## ordered MgSnSb1.5P0.5 (C2, no. 5)
r2SCAN with spin-orbit coupling results
ΔSO (r2SCAN+SOC): 0.519 eV
r2SCAN spin splitting at the valence band maximum: 12 meV
r2SCAN k-linear spin-splitting coefficient at the VBM: 0.61 eV Å
Rashba character of the spin texture around the valence band maximum in r²SCAN: 62 %
uniaxial share of the spin texture around the valence band maximum, calculated with r2SCAN: 92 %

## TbNi4Cu (Cmmm, no. 65)
PBEsol results
ρ: 9.56 g/cm3
DOS at EF: 0.86 per eV per atom

## ordered MgTe0.75S0.25 (Pmm2, no. 25)
r2SCAN results
G: 15 GPa
elastic modulus: 41 GPa

## V5Si3 (I4/mcm), (100) surface
r2SCAN results
surface energy γ: 2.75 J/m2

## ordered Mg0.5Zn0.5O (P3m1, no. 156)
a calculation of effective masses (r2SCAN on HSE06's structure, without spin-orbit coupling) results
hole effective mass in the heaviest direction: 22.88 m_e
density of states effective mass of holes mdh: 4.70 m_e
splitting between the top two valence bands at the VBM: 0.00 eV
closest approach in energy of the top valence band to the next lower band around the VBM: 0.00 eV
splitting between the spin-up and spin-down valence band maxima: 0.00 eV

## CaSn2O5 (Cmcm, no. 63)
the study of doping limits (r2SCAN, against HSE06's band edges) results
n-type Fermi-level limit below EC: -1.08 eV
p-type pinning energy relative to the VBM: 1.95 eV

## Sr2Pt(OH)8 (P21/c, no. 14)
HSE06 results
ΔEf: -1.46 eV atom⁻¹

## Hg3BeS4 (I-42m, no. 121)
HSE06+D3 results
ΔEf: -0.46 eV atom⁻¹